Computed values

crystal  space group  theory  lowest optical-branch frequency at the BZ center (negative for an imaginary mode) [cm⁻¹]
BiSr3O6  R-3  MACE-MPA-0 (machine-learned potential)  88.52
VPtPdCu  F-43m  GGA-PBEsol  110.7
SnNaH  P2_1/m  BEEF-vdW  -38.17
MgPb4S5  I4  GGA-PBEsol  47.21
Sc2S2Se  R-3m  rev-vdW-DF2  84.12
Zn3HgSe2Te2  R3m  Stillinger-Weber (force field)  37.41
MgAt2  P-3m1  rev-vdW-DF2  47.19
Al2NiRu  P4/mmm  r²SCAN  169.7
Ni3IrNb3Si5  R3m  MACE-MPA-0 (machine-learned potential)  29.37
InCdAu6Sc8  C2/m  PET-OMAD-S (machine-learned potential)  23.51
AgFe8  I4/mmm  MACE-MPA-0 (machine-learned potential)  96.87
HfTiAsP  P63mc  PET-MAD-S 1.6 (machine-learned potential)  83.59
In3PAs2  P-3m1  PET-OMat-S (machine-learned potential)  17.16
In2SnGeGa2S6  Amm2  PET-OMat-S (machine-learned potential)  -114.3
Hg4CdSe2Te3  C2/m  PET-MAD-S 1.6 (machine-learned potential)  -36.34
MnPd5P  P4/mmm  MACE-MPA-0 (machine-learned potential)  78.99